At the BEEF-vdW level, Y4PtAl3 (Pmm2) shows a formation energy of -0.6 eV per atom.
At the r2SCAN level, Ti8Ru3Pd (P4/mmm) (remark: without LO-TO splitting) shows a highest zone-center phonon frequency of 337 cm⁻¹.
According to LDA, HgAt2 (I-42d, tetragonal) has a formation energy of -0.4 eV per atom.
According to PET-MAD-S 1.6 (machine-learned potential), B2PAs (I-42d, tetragonal) (+1.6% uniaxial strain along [001]) has an energy relative to the unstrained cell of 2.539 meV/atom and a uniaxial stress, positive in tension of 4.094 GPa.
At the r2SCAN level, BaCaCdSb2 (Cmc2_1, orthorhombic) (+1% uniaxial strain along [100]) shows a volume of 34 Å³ per atom.
At the PBEsol level, Ba4Mg3Cd (P4/mmm) shows a density of states within about 0.2 eV of the Fermi level of 0.807 states/eV per atom, a shear modulus (Hill average) of 10.95 GPa, a Young's modulus (Hill average) of 27.58 GPa, an elastic constant C11 of 25.62 GPa, an elastic constant C12 of 15.57 GPa and an elastic constant C13 of 16.26 GPa.
At the PBEsol level, Ba2In7Sn (P-4m2, tetragonal) (-1% uniaxial strain along [110]) shows a volume of 29 Å³ per atom.
At the r2SCAN level, Y3Te2Se2 (C2/m) shows an elastic Debye temperature of 250.4 K.
At the HSE06 level, Ti8Co7Ir (I4/mmm, tetragonal) (at 12 GPa) shows a calculated band gap of 0.0 eV.
According to PBEsol, roquesite (CuInS2) has an elastic constant C44 of 38.79 GPa, a Poisson's ratio (Hill average) of 0.343, a longitudinal speed of sound in a polycrystal of 4.795 km/s, a transverse speed of sound in a polycrystal of 2.344 km/s and an elastic Debye temperature of 285.1 K. Experimentally, CuInS2 (I-42d) has a Debye temperature of 264 K (bulk).
At the r2SCAN+D3(BJ) level, SnPt2O6 (C2/m, monoclinic) (remark: doubtful) shows a hole mass (harmonic mean over directions) of 2.347 m_e.
According to r2SCAN, HfTiRhAu3 (P4mm, tetragonal) (remark: doubtful: two programs disagree under PBEsol) has a refractive index at 193 nm of 1.538.
According to r2SCAN, MoPd3Rh5 (Imm2, orthorhombic) has a lattice constant a of 3.827 Å, a lattice constant b of 8.187 Å, a lattice constant c of 8.162 Å, a density of 12.08 g/cm³ and a mean distance to the nearest neighbour of 2.669 Å.
At the LDA (VWN) level, In4P2BiSb (Pmm2, orthorhombic) (-0.5% uniaxial strain along [100]) shows a calculated band gap of 0.0 eV.
At the PBEsol level, ScSn2TaO6 (P4/mmm, tetragonal) shows a volume of 13 Å³ per atom.
At the r2SCAN level, V6WPd (Cmmm, orthorhombic) shows a density of states within about 0.4 eV of the Fermi level of 0.856 states/eV per atom and an energy relative to the I4/mmm order of -29.18 meV/atom.
According to HSE12s, Ti2WAl2 (P4/mbm, tetragonal) has a calculated band gap of 0.0 eV.
At the PET-OMAD-S (machine-learned potential) level, RbYS2 (R-3m) (+1.2% shear strain between [11-20] and [0001]) shows an energy relative to the unstrained cell of 0.324 meV/atom and a shear stress of 0.327 GPa.
According to PBEsol, Sr2ZrNi3Sb4 (P-4m2, tetragonal) has a bulk modulus of 83 GPa.
At the r2SCAN level, Mg4TeSeS10 (P-1, triclinic) shows a lattice constant a of 6.571 Å, a lattice constant b of 6.825 Å, a lattice constant c of 8.772 Å, a density of 3.050 g/cm³, a mean distance to the nearest neighbour of 2.359 Å and a shortest distance from Mg to its first shell of neighbours of 2.462 Å.
At the LDA (VWN) level, UPb (I4_1/amd, tetragonal) shows a net magnetic moment of 1.3 μB per atom.
According to r2SCAN, Hg3HfSe2Br6 (P21/c) has a formation energy of -1.0 eV per atom.
At the HSE06 level, Ba2Au2Zn (C2/m, monoclinic) (-0.8% biaxial strain in the (001) plane) shows a density of states within about 0.2 eV of the Fermi level of 0.585 states/eV per atom.
At the r2SCAN level, Y3CuS6 (P-1, triclinic) (remark: doubtful: the gap is so narrow that the bands may be inverted) shows a hole mass (harmonic mean over directions) of 0.524 m_e.